Compound & System & Functional & Remark & Result \\
\hline
gaseous NiCl2(NCMe) & name: (acetonitrile)dichloronickel & ωB97M-V//ωB97X-D3(BJ) & the singlet is spin-contaminated, so the true gap is probably about twice this & singlet energy relative to the triplet (without ZPE) 0.56 eV \\
gaseous Ru(PhEt)(C4H6) & C4H6: butadiene, PhEt: ethylbenzene & PBE0-D3(BJ) & - & d_min(Ru-C), central atom to ligand 2.119 Å; upper end of the range of central Ru to ligand C distances 2.229 Å; IAO net atomic charge on the central ruthenium atom 0.60 e; net atomic charge of the central ruthenium atom by Bader partitioning 0.64 e \\
a-HfO2 with a surface OH coverage of 6.7 per nm² & reaction HfCp2Cl2 → Hf(C5H5)2Cl* + Cl* (HfCp2Cl2 = dichlorobis(cyclopentadienyl)hafnium), 1.19 nm² periodic slab model & optB88-vdW//r2SCAN+rVV10 & not checked against measurements; one patch of a glass that a learned potential made & reaction energy with the products still adsorbed, referenced to the separated reactants -1.39 eV \\
melt-quenched amorphous InGaZnO4 (quench rate 270 K/ps) & In atom (bonded to 5 O at 2.04 to 2.22 Å), defect-free, melt-quenched sample 1 & HSE06 on r2SCAN geometries & such values missed their lab check, which had only other elements; a learned potential made the glass & ¹¹⁵In quadrupolar coupling constant C_Q -225 MHz \\